{"compound": "Mo3GaSi5", "space_group": "P2", "method": "r2SCAN", "bulk modulus [GPa]": 211}
{"compound": "Cu2AuTaTe4 (001) surface", "space_group": "P-42m, #111", "method": "r²SCAN+rVV10", "surface energy per unit area [J m⁻²]": 0.50}
{"compound": "KLiO (100) surface", "space_group": "Cmce, #64", "method": "r2SCAN", "ionization potential (semilocal DFT) [eV]": 1.74, "semi-local DFT electron affinity (EA) [eV]": -1.39}
{"compound": "Ag3Al2V3O12", "space_group": "Ia-3d, #230", "method": "HSE06", "calculated lowest direct bandgap [eV]": 3.47, "calculated Eg (with SOC) [eV]": 3.40}
{"compound": "Zn2OSe", "space_group": "I-42d", "system": "neutral Zn vacancy", "method": "r2SCAN", "change in total cell magnetization due to one vacancy [Bohr magnetons]": 0.00}
{"compound": "Nb2PSe2", "space_group": "P63/mmc", "system": "(0001) surface", "method": "r2SCAN", "electron work function [eV]": 5.78}
{"compound": "ZrPdSi", "space_group": "Pnma", "method": "r2SCAN", "modulus of rigidity [GPa]": 98, "elastic modulus [GPa]": 247}
{"compound": "Li3Ga3SiTe4S4", "space_group": "P-4, #81", "method": "r2SCAN", "E_form [eV per atom]": -0.86}